P-4m2 HgCdTe2(001) [zincblende (100)] on P42/mnm MgTa2O6(100); r²SCAN+rVV10; work of separation 0.42 J/m²; shortest distance across 2.94 Å; interface dipole -0.57 eV
P63/mmc Zr(10-11) on P63/mmc InGaO3(10-10); r²SCAN+rVV10 with HSE06 band edges (remark: this method failed a lab check: a barrier's change between two metals on one substrate); electron barrier -0.04 eV; hole barrier 3.33 eV
V2H on GaAs(110); r²SCAN with HSE06 band edges (remark: this method failed its lab check); electron barrier 0.26 eV; hole barrier 0.97 eV
BaMgF4(010) (Cmc2_1) with a ZrH2(112) (I4/mmm) overlayer; r²SCAN+rVV10; shortest distance across 2.24 Å; interface dipole 1.10 eV